crystal; case; functional; remark; core-level Cu 2p3/2 binding energy (from the Fermi level, calibrated to one measured line) [eV]; core-level Cu 2p3/2 binding-energy shift (relative to the substrate's own line) [eV]
bare Cu(111); "surface Cu atom (bonded to 9 Cu, and to C of the adsorbate; 0.1 Å above the adsorbate-free surface's top heavy atom; one of 3 alike) beside the adsorbed product of the step InMe3 → InMe2* + Me*, coverage 1.14 per nm²"; RPBE ΔSCF on r2SCAN+rVV10 geometries; "its lab check passed, but had no case like this; the product may have lower forms"; 932.64; -0.17